Simulation summary

[r2SCAN+rVV10] 1T-platinum disulfide, neutral platinum vacancy (V_Pt), Pt-rich: change in net magnetisation = 0.0 μ_B
[r2SCAN] Sr₁₃Rh₂ in P1̄, (132)-oriented surface, outermost layer Sr (out of Sr₉Rh₂), subsurface 2 Sr, Sr₈Rh₂ (out of Sr₉Rh₂) and 2 Sr: specific surface energy = 0.5 J/m^2
[r2SCAN+rVV10] Sr₄Te₃S in P2/c, neutral tellurium vacancy (V_Te), 2f site (0.5, 0.87, 0.25), under Te-rich conditions: formation energy = 4.5 eV
[r2SCAN] Sc₆Al₂N in Fm3̄m, (100)-oriented surface, outermost layer Sc₄N, subsurface Sc₂Al₂: E_vac − EF = 3.5 eV